Computed values

α-aluminum oxide, Rh-on-Al substitution (Rh$_{\mathrm{Al}}$), lowest formation energy configuration for each q by r2SCAN (remark: the supercell may bias an open shell's anisotropy; not checked against measurements) -> lowest principal elastic dipole moment at charge +1 and E$_{F}$ = E$_{v}$ (positive sign: defect expands the lattice) 6.5 eV, intermediate principal component of the defect elastic dipole in charge state +1, Fermi energy at the valence-band maximum, positive for a defect that expands the host 6.5 eV, largest elastic dipole eigenvalue at charge +1, Fermi energy at the valence-band maximum (positive if the lattice expands) 13.8 eV
baddeleyite-type hafnia, Cd-on-Hf substitution (Cd$_{\mathrm{Hf}}$), lowest formation energy configuration for each q by r2SCAN (remark: not checked against measurements) -> lowest principal elastic dipole moment at charge -2 and E$_{F}$ = E$_{v}$ (positive sign: defect expands the lattice) 7.0 eV, intermediate principal component of the defect elastic dipole in charge state -2, Fermi energy at the valence-band maximum, positive for a defect that expands the host 9.1 eV, largest elastic dipole eigenvalue at charge -2, Fermi energy at the valence-band maximum (positive if the lattice expands) 16.7 eV
4H-silicon carbide, pair made of a N-on-C substitution and an O-on-C substitution (N$_{\mathrm{C}}$–O$_{\mathrm{C}}$), lowest formation energy configuration for each q by r2SCAN (remark: the pair may not be bound; not checked against measurements) -> lowest principal elastic dipole moment at charge +2 and E$_{F}$ = E$_{v}$ (positive sign: defect expands the lattice) -12.9 eV, intermediate principal component of the defect elastic dipole in charge state +2, Fermi energy at the valence-band maximum, positive for a defect that expands the host -2.7 eV, largest elastic dipole eigenvalue at charge +2, Fermi energy at the valence-band maximum (positive if the lattice expands) 12.3 eV
wurtzite aluminum nitride, Se-on-N substitution (Se$_{\mathrm{N}}$), lowest formation energy configuration for each q by r2SCAN (remark: not checked against measurements) -> lowest principal elastic dipole moment at charge +1 and E$_{F}$ = E$_{v}$ (positive sign: defect expands the lattice) 18.2 eV, intermediate principal component of the defect elastic dipole in charge state +1, Fermi energy at the valence-band maximum, positive for a defect that expands the host 18.2 eV, largest elastic dipole eigenvalue at charge +1, Fermi energy at the valence-band maximum (positive if the lattice expands) 25.3 eV
diamond cubic Si [Fd-3m], As on Si's site next to interstitial N, in its lowest form at each charge by r2SCAN -> algebraically smallest eigenvalue of P$_{ij}$, the elastic dipole tensor, in the 0 charge state (positive if the crystal expands) 2.1 eV, median of the three elastic dipole tensor eigenvalues for the defect with charge 0 (positive when the crystal tends to expand) 2.4 eV, highest principal component of the elastic dipole tensor, P$_{max}$ (charge state 0, positive for expansion of the host) 14.4 eV